Computed values

Formula	Symmetry	Functional	Remark	Result
AgRh5S8	F-43m	r2SCAN meta-GGA	-	ΔE_f -0.51 eV/atom
LaNd3Al4O12	R32	r2SCAN shifted to the HSE06 gap	-	ordinary-ray index of refraction at a wavelength of 589 nm 2.04; refractive index along the c axis at 589 nm 2.01
CsHoBeS3	Cmcm	r2SCAN+rVV10	4f levels left out	energy above hull (E_hull) 23 meV/atom; ρ 4.40 g/cm³
PbCu4(AsO4)3	P-1	r2SCAN meta-GGA	-	elastic constant C11 134 GPa; elastic constant C12 52.5 GPa; elastic constant C13 57.7 GPa; elastic constant C22 102 GPa; elastic constant C23 60.0 GPa; elastic constant C33 202 GPa
CaW3O9	P21/m	r2SCAN+U	-	ΔE_f -2.42 eV/atom
La3NiGa3	C2/m	r2SCAN meta-GGA	elastically unstable	elastic constant C44 19.3 GPa; elastic constant C55 13.3 GPa; elastic constant C66 6.6 GPa; elastic constant C15 3.4 GPa; elastic constant C25 9.7 GPa; elastic constant C35 1.9 GPa
V2PdPt	Cmmm	r2SCAN meta-GGA	-	unsigned quadrupole coupling constant (QCC) of Pd 40.8 MHz; highest Pd NQR frequency 11.6 MHz
Cs4PbCl6	R-3c	r2SCAN+rVV10	-	nearest-neighbour Pb–Cl distance 2.89 angstrom; nearest-neighbour Cs–Cl distance 3.41 angstrom
SiOF2	Pbcm	r2SCAN+rVV10	-	valence-band separation E_v1 − E_v2 0.00 eV
MgGa2Br2Cl6	P-3	r2SCAN+rVV10	-	m_e* (∥ ab) 0.63 m_0; electron effective mass along c 0.94 m_0
Ca2LuReO6	P21/c	r2SCAN meta-GGA	-	nearest-neighbour Re–O distance 1.95 angstrom; nearest-neighbour Lu–O distance 2.16 angstrom; nearest-neighbour Ca–O distance 2.34 angstrom
BaCu3Ge2	C2/m	r2SCAN meta-GGA	-	5d-projected local density of states at the Fermi level per eV per barium atom 0.50; 3d-projected local density of states at the Fermi level per eV per copper atom 0.13; 4s-projected local density of states at the Fermi level per eV per germanium atom 0.026; 4p-projected local density of states at the Fermi level per eV per germanium atom 0.53
C10H20CaN2O8S2	P-1	r2SCAN+rVV10	-	B_0 23 GPa
Rh4SnGe3	Pm	r2SCAN meta-GGA	-	shear elastic modulus 49.6 GPa; E 134 GPa; transverse contraction ratio 0.35; ρ 9.66 g/cm³; B 132 GPa; universal anisotropy factor A_U 3.9
La2CuScSe5	Cmc21	r2SCAN meta-GGA	-	nearest-neighbour Cu–Se distance 2.40 angstrom; nearest-neighbour Sc–Se distance 2.59 angstrom; nearest-neighbour La–Se distance 3.01 angstrom
NiSbTe3	C2/m	HSE06 hybrid DFT	-	theoretical band gap 0.00 eV